Simulation summary

Within HSE06, In4P3Sb (R3m) is found to have a C44 of 26.91 GPa, a Poisson's ratio (Voigt–Reuss–Hill average) of 0.284, a calculated Vickers hardness (empirical relation) of 4.604 GPa, a longitudinal wave velocity of the polycrystalline aggregate of 4.484 km/s, a polycrystalline shear wave velocity of 2.464 km/s and a Debye temperature from elastic wave velocities of 269.8 K.

trigonal Sn2In2Ca (#164) was studied in PET-OMAD-S (machine-learned potential), where its heat of formation equals -0.30 eV atom⁻¹.

Within HSE06, Li4CuNBrCl (Imm2) (+1% biaxial strain in the (010) plane, other dimensions held) is found to have a computed minimum direct band gap of 2.503 eV.

Within PBEsol, cubic LiCsSeO4 (#216) is found to have a GH of 14.15 GPa, a VRH-averaged elastic modulus E of 37.58 GPa, a C11 of 46.89 GPa, a C12 of 31.06 GPa and a C44 of 20.88 GPa.